Computed values

Crystal & Symmetry & Case & Functional & Remark & Result \\
\hline
Au$_{4}$In$_{2}$SnBi & Fmmm & - & DFT-r2SCAN & - & wavelength (dip in reflectance) 660 nm; reflectance (dip in reflectance) 77 % \\
CsPbMgCl$_{6}$ & P312 & - & DFT-HSE06 & - & sizes of the largest moments within atomic spheres (Pb) 0.20 μB; sizes of the largest moments within atomic spheres (Cl) 0.11 μB \\
Cu$_{7}$Si & Fm-3m & - & DFT-r2SCAN & - & elastic constant (C11) 201 GPa; elastic constant (C12) 151 GPa; elastic constant (C44) 92.2 GPa \\
PbIn2I6 & R3 & - & r2SCAN+rVV10 & - & electrons per atom (filled shells, Pb 6s) 2.0; band centre from the valence band top (filled shells, Pb 6s) -7.67 eV; electrons per atom (filled shells, Pb 6p) 1.5; electrons per atom (filled shells, In 5s) 1.5; band centre from the valence band top (filled shells, In 5s) -3.71 eV; electrons per atom (filled shells, In 5p) 1.3 \\
C$_{15}$H$_{13}$Br$_{2}$ClN$_{2}$O$_{3}$ & P-1 & - & r2SCAN+rVV10 & - & mean Bader charge (C) 0.21 e; mean Bader charge (H) 0.20 e; mean Bader charge (O) -1.21 e; mean Bader charge (N) -0.85 e; mean Bader charge (Br) -0.07 e; mean Bader charge (Cl) -0.25 e \\
V3GeCN & P-3m1 & - & DFT-r2SCAN & - & magnetic moment 0.0 μB/atom \\
LaNi$_{3}$Si$_{2}$ & P6$_{3}$/mmc & - & DFT-r2SCAN & - & interband ε2 (0.5 eV) 65; interband ε2 (0.75 eV) 36; interband ε2 (1 eV) 25; interband ε2 (1.25 eV) 17; interband ε2 (1.5 eV) 12; interband ε2 (2 eV) 14 \\
Sr3Y3ScS8 & R-3m & - & DFT-r2SCAN & - & width of hyperbolic range 0.00 eV; mean interband ε2 from 800 to 2500 nm 1.9 \\
La$_{3}$Pd$_{7}$Au$_{2}$ & R-3m & - & DFT-r2SCAN & - & plasma frequency 2.61 eV; rms Fermi velocity 3.07 ×10⁵ m/s; resistivity times mean free path 24.3 ×10⁻¹⁶ Ω m²; lowest plasma frequency 2.10 eV; highest plasma frequency 3.40 eV; resistivity times mean free path along best axis 14.8 ×10⁻¹⁶ Ω m² \\
C$_{18}$H$_{16}$FeNO$_{3}$Re & P-1 & - & r2SCAN+rVV10 & - & nearest neighbours (H–C) 1.08 Å; nearest neighbours (C–C) 1.21 Å; nearest neighbours (N–C) 1.34 Å; nearest neighbours (Re–O) 1.71 Å; nearest neighbours (Fe–C) 2.02 Å \\
CaNi2CuGa4 & R-3m & - & DFT-r2SCAN & - & absorption of a small sphere in water (400 to 700 nm) 22 μm²/μm³; absorption of a small sphere in water (700 to 1350 nm) 5.3 μm²/μm³ \\
Mn$_{5}$Sn(PO$_{4}$)$_{6}$ & P1 & - & r2SCAN+U & - & shear modulus 51.5 GPa; Young's modulus 137 GPa; Poisson ratio 0.33; density 3.61 g/cm³; hydrostatic bulk modulus 133 GPa; universal anisotropy index 0.24 \\
Rb$_{2}$Pb(SeO$_{4}$)$_{2}$ & R-3m & - & DFT-r2SCAN & - & bulk modulus 42 GPa \\
Sr$_{2}$Ag$_{2}$Zn$_{3}$ & C2/m & - & DFT-r2SCAN & - & plasma frequency 4.57 eV; rms Fermi velocity 6.12 ×10⁵ m/s; resistivity times mean free path 15.8 ×10⁻¹⁶ Ω m²; lowest plasma frequency 2.88 eV; highest plasma frequency 5.33 eV; resistivity times mean free path along best axis 11.7 ×10⁻¹⁶ Ω m² \\
C$_{13}$H$_{16}$Ru & P-1 & Ru-99 Moessbauer spectrometry & r2SCAN+rVV10 & - & isomer shift against Ru metal (Ru) -0.55 mm/s; quadrupole coupling (Ru) -0.47 mm/s; field gradient Vzz (Ru) -6.06 ×10²¹ V/m²; field gradient's asymmetry (Ru) 0.47 \\
BaLaAu$_{2}$Sn$_{2}$ & P-3m1 & - & DFT-r2SCAN & - & site moments (Ba) 0.04 μB; site moments (La) 0.04 μB; site moments (Au) 0.03 μB; site moments (Sn) 0.07 μB \\
Y6PtZn5 & Cmmm & - & DFT-r2SCAN & metallic, and in good metals electrons carry most of the heat & bulk over shear modulus 1.92; longitudinal sound speed 4.33 km/s; transverse sound speed 2.40 km/s; mean sound speed 2.68 km/s; Debye temperature 283 K; minimum lattice thermal conductivity 0.64 W/(m K) \\
Sr$_{3}$Pt$_{2}$Au & Cmmm & - & DFT-r2SCAN & - & shear modulus 24.5 GPa; Young's modulus 64.0 GPa; Poisson ratio 0.30; density 9.23 g/cm³; hydrostatic bulk modulus 54.4 GPa; universal anisotropy index 0.02 \\
La3Ir2Sn4 & C2/m & - & DFT-r2SCAN & metallic, and in good metals electrons carry most of the heat & bulk over shear modulus 2.17; longitudinal sound speed 3.75 km/s; transverse sound speed 2.00 km/s; mean sound speed 2.24 km/s; Debye temperature 224 K; minimum lattice thermal conductivity 0.49 W/(m K) \\
LaFeGe2O7 & P21/c & - & r2SCAN+U & - & hole mass (along b) 9.4 m_e; hole mass (at 5° from c) 24 m_e; hole mass (at 5° from the normal to the bc plane) 36 m_e \\
HoFe2B2 & #139 & - & DFT-r2SCAN & - & mean Bader basin volume (Ho) 13.7 Å³; mean Bader basin volume (Fe) 10.9 Å³; mean Bader basin volume (B) 11.2 Å³ \\
ScTiPt$_{2}$Cu$_{2}$Al$_{2}$ & P-4m2 & - & DFT-r2SCAN & metallic, and in good metals electrons carry most of the heat & bulk over shear modulus 3.38; longitudinal sound speed 4.88 km/s; transverse sound speed 2.25 km/s; mean sound speed 2.53 km/s; Debye temperature 307 K; minimum lattice thermal conductivity 0.86 W/(m K) \\
barium metaborate & R3c & - & DFT-r2SCAN & - & hole mass (in the ab plane) 8.1 m_e; hole mass (along c) 12 m_e \\
LaYZn2Ga2 & P-3m1 & - & DFT-r2SCAN & - & field gradient Vzz (Zn) 7.06 ×10²¹ V/m²; field gradient's asymmetry (Zn) 0.00; quadrupole coupling size (Zn) 20.8 MHz; highest NQR line (Zn) 6.25 MHz; field gradient Vzz (Ga) 3.91 ×10²¹ V/m²; field gradient's asymmetry (Ga) 0.00 \\
YCo$_{3}$Cu$_{2}$ & P6/mmm & - & DFT-r2SCAN & - & field gradient Vzz (Cu) -5.82 ×10²¹ V/m²; field gradient's asymmetry (Cu) 0.00; quadrupole coupling size (Cu) 31.0 MHz; highest NQR line (Cu) 15.5 MHz \\
Ba$_{2}$(CN$_{2}$)Br$_{2}$ & C2/m & - & r2SCAN+rVV10 & - & electron density of states mass 0.53 m_e; effective density of conduction states at 300 K 9.8e+18 per cm³; distance to the next conduction band 0.52 eV; hole mass 10 m_e; hole density of states mass 19 m_e; effective density of valence states at 300 K 2e+21 per cm³ \\
AgZnAsO$_{4}$ & I-4 & - & DFT-r2SCAN & - & elastic constant (C11) 83.2 GPa; elastic constant (C12) 61.7 GPa; elastic constant (C13) 41.3 GPa; elastic constant (C33) 39.3 GPa; elastic constant (C44) 21.3 GPa; elastic constant (C66) 23.3 GPa \\
VNi$_{14}$Sn & P4/mmm & - & DFT-r2SCAN & - & volume 11 Å³/atom \\
Zn$_{2}$Ni$_{3}$O$_{8}$ & P6$_{3}$mc & - & r2SCAN+U & - & magnetic moment 0.0 μB/atom \\
Sc$_{4}$PI$_{5}$ & C2/m & - & r2SCAN+rVV10 & - & formation energy -1.4 eV/atom \\
Ca2GaAlO5 & Ima2 & - & DFT-r2SCAN & - & distance to the next valence band 0.43 eV \\
Zn$_{2}$GaCr$_{3}$Se$_{8}$ & R-3m & - & DFT-r2SCAN & - & mean Bader basin volume (Zn) 15.1 Å³; mean Bader basin volume (Ga) 11.7 Å³; mean Bader basin volume (Cr) 10.7 Å³; mean Bader basin volume (Se) 27.7 Å³ \\